Calculated properties

We ran Boltzmann equation in PET-MAD, on a structure that the potential relaxed and DFT didn't on orthorhombic MgGeN2 [Pna21] (temperature: 300) and found that its mean lattice thermal conductivity at 300 K by the Boltzmann equation in a learned potential is 63.56 W/(m K), its lattice thermal conductivity in its best direction at 300 K by the Boltzmann equation in a learned potential is 68.21 W/(m K), its lattice thermal conductivity in its worst direction at 300 K by the Boltzmann equation in a learned potential is 60.42 W/(m K), its ratio of the best direction's lattice thermal conductivity to the worst's at 300 K by the Boltzmann equation in a learned potential is 1.13, its mean lattice thermal conductivity with one isotope of each element at 300 K by the Boltzmann equation in a learned potential is 69.93 W/(m K) and its mean width of the phonons, as a share of their frequency, at 300 K by the Boltzmann equation in a learned potential is 0.41 %.
When CuInSnSe4 [I-4, tetragonal] (temperature: 300) is calculated with Boltzmann equation in PET-MAD, on a structure that the potential relaxed and DFT didn't, the mean lattice thermal conductivity at 300 K by the Boltzmann equation in a learned potential is 4.50 W/(m K), the lattice thermal conductivity in its best direction at 300 K by the Boltzmann equation in a learned potential is 5.75 W/(m K), the lattice thermal conductivity in its worst direction at 300 K by the Boltzmann equation in a learned potential is 3.87 W/(m K), the ratio of the best direction's lattice thermal conductivity to the worst's at 300 K by the Boltzmann equation in a learned potential is 1.49, the mean lattice thermal conductivity with one isotope of each element at 300 K by the Boltzmann equation in a learned potential is 4.58 W/(m K) and the mean width of the phonons, as a share of their frequency, at 300 K by the Boltzmann equation in a learned potential is 1.40 %.
We ran Boltzmann equation in PET-MAD, on a structure that the potential relaxed and DFT didn't on Ba3AlP3 [Cmce, orthorhombic] (temperature: 300) and found that its mean lattice thermal conductivity at 300 K by the Boltzmann equation in a learned potential is 1.60 W/(m K), its lattice thermal conductivity in its best direction at 300 K by the Boltzmann equation in a learned potential is 1.67 W/(m K), its lattice thermal conductivity in its worst direction at 300 K by the Boltzmann equation in a learned potential is 1.52 W/(m K), its ratio of the best direction's lattice thermal conductivity to the worst's at 300 K by the Boltzmann equation in a learned potential is 1.10, its mean lattice thermal conductivity with one isotope of each element at 300 K by the Boltzmann equation in a learned potential is 1.60 W/(m K) and its mean width of the phonons, as a share of their frequency, at 300 K by the Boltzmann equation in a learned potential is 2.58 %.
When MgAgAs-type TiPtGe (temperature: 300) is calculated with Boltzmann equation in PET-OMat, on a structure that the potential relaxed and DFT didn't, the mean lattice thermal conductivity at 300 K by the Boltzmann equation in a learned potential is 21.45 W/(m K), the lattice thermal conductivity in its best direction at 300 K by the Boltzmann equation in a learned potential is 21.45 W/(m K), the lattice thermal conductivity in its worst direction at 300 K by the Boltzmann equation in a learned potential is 21.45 W/(m K), the ratio of the best direction's lattice thermal conductivity to the worst's at 300 K by the Boltzmann equation in a learned potential is 1.00, the mean lattice thermal conductivity with one isotope of each element at 300 K by the Boltzmann equation in a learned potential is 22.13 W/(m K) and the mean width of the phonons, as a share of their frequency, at 300 K by the Boltzmann equation in a learned potential is 0.46 %.